near-interfacial O_i defect in the SiO₂-on-Si(001) structure (model #3), Δz = 0.1 Å into Si from interface 1, 2 Si bonded in the 0 state, 2 Si in the -2 state by HSE06 (remark: one site in one model; shallow levels aren't counted) → stable charge across the gap of Si 0.00 e
La-doped antipolar orthorhombic Pbca HfO₂ with 6.25% La on the cation sites and 1.56% charge-compensating O vacancies on the O sites, coherent with the (001) plane of the polar phase at -2% biaxial strain, in its own most stable orientation, one SQS supercell (Hf₃₀La₂O₆₃) by LDA (remark: not checked against measurements) → shortest edge of the pseudocubic cell 4.903 Å, middle edge of the pseudocubic cell 5.107 Å, longest edge of the pseudocubic cell 5.215 Å
zirconium(IV) silicate (ZrSiO₄) in I4₁/amd, P-vacancy pair (P(Si)–V(Zr)), charge -1, C1 symmetry, local vibrational mode: the 3rd highest of 3 found about its light atoms, in a phonon gap by HSE06 at r2SCAN's lattice (remark: its lab check passed, but had no case like this) → harmonic wavenumber 732 cm-1
wurtzite gallium mononitride, Mg-Li pair (Mg(Ga)–Liᵢ), charge 0, atom: N with 1 Li at 1.94 Å, 3 Ga at 1.94 to 1.95 Å and 1 Mg at 2.11 Å, 1.9 Å from the defect by r2SCAN → Bader charge of N (ground state) -1.76 e, change in the Bader charge of N (from the perfect crystal) -0.15 e